First-principles data

the aqueous cleavage of the Ti-O bond of TiF3-OSi(OH)3 (a cluster model of a silicate of Ti) by OH⁻, 3 further explicit waters, etchant at 1 mol/L, hydrolysis; r2SCAN-D4/SMD//B3LYP-D4 (remark: this method missed its lab check; the change with temperature is unreliable; the metal has fewer neighbors than in many solids, so may react far more easily than its film; the metal may hold too few waters; ωB97M-V's barriers on metals are below measured ones; forms with a further bridge, which can be much lower, were left out); log10 of the Eyring rate per bond in s⁻¹ (80 °C, 1 mol/L of etchant) 8.3
AlN (space group F-43m), Sb on N's site at the intrinsic stacking fault on (111), charge 0; r2SCAN (VASP); Bader charge of Sb (on the site nearest the fault plane) -2.1 e; shortest Sb-Al distance (on the site nearest the fault plane) 2.352 Å; displacement of Sb off its site (on the site nearest the fault plane) 0.03 Å; Bader charge of Sb (far from the fault) -2.1 e; shortest Sb-Al distance (far from the fault) 2.346 Å; displacement of Sb off its site (far from the fault) 0.02 Å
anatase TiO2 (space group I41/amd), Ni on Ti's site, charge +1, spin 1/2, about Cs symmetry, nucleus: Ni with 6 O at 1.84 to 1.88 Å, part of the defect, 1.84 Å from the atom with the most spin; hybrid DFT (HSE06) (remark: transition-metal guests' couplings missed their lab check; a lower, rearranged state exists); isotropic ⁶¹Ni hyperfine coupling a 18.3 MHz; axial ⁶¹Ni hyperfine coupling b (A∥ = a + 2b) 3.55 MHz
OsSi (osmium silicide) (space group Pm-3m), freestanding NW (wire axis ∥ [100], D = 0.57 nm), 6 atoms per repeat, as Os3Si3, 300 K, current along the wire; PBEsol on rescaled r2SCAN geometries (remark: not checked against measurements; functionals differ widely on its moments; its moments gain little, and may vanish with more k-points; very sensitive to the Fermi level); ballistic conductance (Fermi level shifted by -0.2 eV) 2.34 G₀; ballistic conductance (Fermi level shifted by -0.1 eV) 2.64 G₀; ballistic conductance (Fermi level shifted by +0.1 eV) 4.95 G₀; ballistic conductance (Fermi level shifted by +0.2 eV) 5.01 G₀
non-crystalline In-Zn oxide of metal composition In:Zn = 2:1, Zn atom (bonded to 4 O; 3.38 Å from the defect) at interstitial H (charge -1; as a hydroxyl; nearest metals In at 2.2 Å, In at 2.5 Å, Zn at 2.5 Å, In at 2.9 Å and Zn at 3.2 Å); DFT (r2SCAN) (remark: not checked against measurements; a learned potential made the glass; it may ionize in a larger cell; metals trap two of the electrons, and in HSE06 such forms are almost never as stable as charge +1; without the cell's charged background, about 0.2 eV higher per unit of positive charge; with the core hole its sign may differ); initial-state Zn 1s binding-energy shift (relative to its element's mean in the defect-free film) -0.04 eV; initial-state Zn 1s binding-energy shift (relative to the same atom without the defect) 0.16 eV
bare Ni(111), band of the antisymmetric Mo-O stretch of O bonded to Mo and Ni (one mode per cell) at the reacting site after the step MoO2Cl2 → MoO2Cl* + Cl*, 0.8 nm² cell; DFT-PBEsol (remark: not checked against measurements; the product may have lower forms); infrared intensity (per cell, field normal to the surface) 0.0 km/mol
diamond (C), Be–O defect pair (Be_C–O_C), charge -1, spin 1/2, about Cs symmetry, nucleus: C with 3 C at 1.48 to 1.49 Å, with the most spin; hybrid DFT (HSE06); principal ¹³C hyperfine value (smallest in size) 85.6 MHz; principal ¹³C hyperfine value (middle in size) 85.7 MHz; principal ¹³C hyperfine value (largest in size) 323 MHz; core-polarization part of the isotropic ¹³C hyperfine coupling -94.9 MHz
hafnon (HfSiO4), N–P defect pair (N_O–P_Si), charge +1, spin 1/2, about Cs symmetry, nucleus: Hf with 7 O at 2.07 to 2.29 Å and 1 N at 2.24 Å, 2.24 Å from the atom with the most spin; hybrid DFT (HSE06); net spin on the atom (in its Voronoi cell) -0.005 electrons; net p spin on the atom (in its PAW sphere) -0.001 electrons; net d spin on the atom (in its PAW sphere) -0.006 electrons
gaseous CuCp(NH3), name: ammine(cyclopentadienyl)copper; G0W0@ωB97X-D3(BJ)//ωB97X-D3(BJ) (remark: not checked against measurements); binding energy of occupied level 7 (counted from the highest, with levels of like energy grouped) 12.7 eV; binding energy of occupied level 8 (counted from the highest, with levels of like energy grouped) 14.0 eV; binding energy of occupied level 9 (counted from the highest, with levels of like energy grouped) 16.5 eV; binding energy of occupied level 10 (counted from the highest, with levels of like energy grouped) 16.9 eV; binding energy of occupied level 11 (counted from the highest, with levels of like energy grouped) 18.3 eV; binding energy of occupied level 12 (counted from the highest, with levels of like energy grouped) 21.3 eV
α-cristobalite SiO2(101) with 4.9 single silanols per nm², reaction O-Si(SiCl3)(OH)2* + H2O → O-Si(OH)3* + SiHCl3 (co-reactant's ligand exchange; following O-H* + Si2Cl6 → O-Si(SiCl3)Cl2* + HCl and then O-Si(SiCl3)Cl2* + H2O → O-Si(SiCl3)Cl(OH)* + HCl and then O-Si(SiCl3)Cl(OH)* + H2O → O-Si(SiCl3)(OH)2* + HCl; the grafted Si is bonded to one O of the surface; SiCl3 = trichlorosilyl), 1.63 nm² cell; transition-state theory on rev-vdW-DF2//r2SCAN+rVV10 (remark: r2SCAN+rVV10 missed its lab check on barriers; a higher saddle may lie on the way); log10 of the rate constant of crossing the barrier in s⁻¹ (from the adsorbed state, 300 °C) 2.2; log10 of the rate constant of crossing the barrier in s⁻¹ (from the adsorbed state, 400 °C) 3.6
amorphous GeO2, reaction Ge-O + CH3OH → Ge-OCH3 + H-O of one molecule with one Ge-O bond, at one 1.77 Å bond picked for a low product, with the attacked Ge bonded to 4 O, and the leaving O to 2 Ge at an angle of 111° to the bond; PBE0-D3(BJ) on r2SCAN+rVV10 geometries (remark: a learned potential made the glass; the attacked bond doesn't fully break); theoretical gap of the cell at Γ (at the transition state) 5.79 eV; theoretical gap of the cell at Γ (in the product) 5.17 eV
homogeneous gas-phase step Co(2,4-pentanedionate)2 + NH2 ⟶ Co(CH3C(O)CHC(CH2)O)(2,4-pentanedionate) + NH3, acac: acetylacetonate; PBE0-D3(BJ)//ωB97X-D3(BJ) (remark: the same calculation in ωB97M-V missed its lab check on transition metals' reaction enthalpies); reaction enthalpy at 298 K -57.4 kJ/mol
one Ga atom on a free-standing trigonal-prismatic (1H) MoTe2 monolayer lacking one Te atom in the upper face and the Te atom directly beneath it; rev-vdW-DF2 on r2SCAN+rVV10 geometries (remark: not checked against measurements; leaving the opening costs more; at its deepest site the atom has taken the place of one Mo, which it pushed off); barrier to pass through the sheet from its deepest site 0.82 eV
W substituting for one Sc atom at a depth of 4.8 Å in Sc-terminated ScSi(010), axes c < a < b; rev-vdW-DF2 (remark: run without spin, though it may be magnetic); distance from W to the nearest Sc 3.21 Å
SiO2-on-silicon system with (001) substrate orientation, Si atom (bonded to 4 Si at 2.35 to 2.54 Å; 4.2 Å from the defect's centre; 6.6 Å into the Si from the other interface) at interstitial H (charge -1; 8.9 Å into the Si from the interface) in a stack; r2SCAN ΔSCF on HSE06 geometries (remark: atoms' shifts narrowly missed their lab check; one small model of the interface; the frozen core made Si's shifts 12% too large in test molecules); core-level Si 2p binding-energy shift (relative to the same atom without the defect) -0.75 eV
shorted capacitor of polar (Pca21) Hf0.5Zr0.5O2 (001) on Ti-ended TiN(111) and under Pd(111), 8 cation planes thick, ordered alloy, rock-salt TiN and fcc Pd strained to fit the film, abrupt single-domain model, polarization counted from cubic fluorite, polarized toward the top interface; r2SCAN+rVV10 (remark: not checked against measurements; the top electrode is strained by up to 5.4%); out-of-plane electric field in the film (negative if it opposes the polarization) 12.6 MV/cm